Within r²SCAN ΔSCF on r²SCAN+rVV10 geometries, a surface Cu atom (bonded to 9 Cu, and to O of the adsorbate; 0.1 Å above the adsorbate-free surface's top heavy atom) beside intact adsorbed Co(CO)3(NO) on bare (111)-oriented copper surface (coverage = 1.14/nm2) (remark: its lab check passed, but had no case like this) is found to have a core-level Cu 2p3/2 binding energy (from the Fermi level, calibrated to one measured line) of 932.52 eV, a core-level Cu 2p3/2 binding-energy shift (relative to the substrate's own line) of -0.28 eV, an initial-state part of the Cu 2p3/2 shift (relative to the substrate's own line) of -0.22 eV and a final-state (screening) part of the Cu 2p3/2 shift (relative to the substrate's own line) of -0.06 eV. Within G0W0@ωB97X-D3(BJ)//ωB97X-D3(BJ), gaseous Ti(NH2)2(NMe2)2 (name: diamidobis(dimethylamido)titanium) (remark: not checked against measurements) is found to have a binding energy of occupied level 7 (counted from the highest, with levels of like energy grouped) of 12.4 eV, a binding energy of occupied level 8 (counted from the highest, with levels of like energy grouped) of 12.9 eV, a binding energy of occupied level 9 (counted from the highest, with levels of like energy grouped) of 13.7 eV, a binding energy of occupied level 10 (counted from the highest, with levels of like energy grouped) of 14.9 eV, a binding energy of occupied level 11 (counted from the highest, with levels of like energy grouped) of 15.2 eV and a binding energy of occupied level 12 (counted from the highest, with levels of like energy grouped) of 15.5 eV.